Calculated properties

beta-silicon carbide, Sc-on-Si substitution (Sc_{Si}), net magnetization 0 μB (q = +1), 1 μB (q = 0) | r2SCAN (remark: the spin is unsure; may be a broken-symmetry spin state; one charge would lose its carrier to a band; such energies were too low in their lab check) | vertical emission energy if radiative (electron capture at charge +1) 1.66 eV | vertical photoionization energy (hole release from charge +1) 0.07 eV